Within MACE-MPA-0 (machine-learned potential), K₃CrH₆ (space group Fm-3m, No. 225) is found to have a ΔH_f of -0.2 eV/atom.